compound, case, functional, remark, result
dissociation of adsorbed CH3CH2O into adsorbed CH3CHO and H on Mo(110), -, harmonic transition-state theory on optB88-vdW//rev-vdW-DF2, the same calculation in rev-vdW-DF2 missed its lab check on barriers, "lg(k_fwd/s⁻¹) at 200 °C 4.9; lg(k_fwd/s⁻¹) at 300 °C 6.3; lg(k_fwd/s⁻¹) at 400 °C 7.3; log10 of the reverse rate constant in s⁻¹ at 300 °C, per site at unit coverages 5.0"
SiH2OH* → SiH2* + OH* on W(110), -, harmonic transition-state theory on RPBE//rev-vdW-DF2, -, "lg(k_fwd/s⁻¹) at 200 °C 3.5; lg(k_fwd/s⁻¹) at 300 °C 5.0; lg(k_fwd/s⁻¹) at 400 °C 6.1; log10 of the reverse rate constant in s⁻¹ at 300 °C, per site at unit coverages 5.4"
the reaction SiH2SiH2* → 2 SiH2* on Ru/Si-terminated CsCl-type RuSi(110), -, harmonic transition-state theory on r2SCAN+rVV10//rev-vdW-DF2, the same calculation in rev-vdW-DF2 missed its lab check on barriers; a bond is so stretched that an adsorbate may be little more than its pieces, lg(k_fwd/s⁻¹) at 200 °C 6.7; lg(k_fwd/s⁻¹) at 300 °C 7.7; lg(k_fwd/s⁻¹) at 400 °C 8.4
reaction Ti(N(CH3)2)3(Cp)* → Ti(N(CH3)2)2(Cp)* + N(CH3)2* on Si-terminated C49-TiSi2(021) (axes a < c < b), -, harmonic transition-state theory on RPBE//rev-vdW-DF2, "the reactant is unbound in this method, so this means little", lg(k_fwd/s⁻¹) at 200 °C -4.0; lg(k_fwd/s⁻¹) at 300 °C -1.5; lg(k_fwd/s⁻¹) at 400 °C 0.3
reaction Ru(acac)2(CO)* → Ru(acac)(CO)* + acac* on Al-terminated RuAl(100), acac: acetylacetonate, harmonic transition-state theory on rev-vdW-DF2, this method missed its lab check on barriers; no saddle was found on the path, "lg(k_fwd/s⁻¹) at 200 °C 8.9; lg(k_fwd/s⁻¹) at 300 °C 9.6; lg(k_fwd/s⁻¹) at 400 °C 10.1; log10 of the reverse rate constant in s⁻¹ at 300 °C, per site at unit coverages 7.8"
Br transfer from adsorbed SiHBr to the Mo/Si-terminated tetragonal MoSi2(110) surface to give SiH* and Br*, -, harmonic transition-state theory on RPBE//rev-vdW-DF2, -, "lg(k_fwd/s⁻¹) at 200 °C 8.4; lg(k_fwd/s⁻¹) at 300 °C 9.2; lg(k_fwd/s⁻¹) at 400 °C 9.8; log10 of the reverse rate constant in s⁻¹ at 300 °C, per site at unit coverages 6.3"
reaction Si(CH3)3(N(C(CH3)(NCH3))(CH3))* → Si(CH3)2(N(C(CH3)(NCH3))(CH3))* + CH3* on Ir(111), -, harmonic transition-state theory on rev-vdW-DF2, this method missed its lab check on barriers, "lg(k_fwd/s⁻¹) at 200 °C 5.5; lg(k_fwd/s⁻¹) at 300 °C 6.6; lg(k_fwd/s⁻¹) at 400 °C 7.4; log10 of the reverse rate constant in s⁻¹ at 300 °C, per site at unit coverages -4.3; log10 of the reaction probability per gas-surface collision at 300 °C 0.0"
the reaction CH3C(C)CHC(CH3)CH2O* → CH3C(C)CHC(CH3)CHO* + H* on Ru(0001), -, harmonic transition-state theory on r2SCAN+rVV10//rev-vdW-DF2, the same calculation in rev-vdW-DF2 missed its lab check on barriers, "lg(k_fwd/s⁻¹) at 200 °C 7.7; lg(k_fwd/s⁻¹) at 300 °C 8.7; lg(k_fwd/s⁻¹) at 400 °C 9.5; log10 of the reverse rate constant in s⁻¹ at 300 °C, per site at unit coverages 3.5"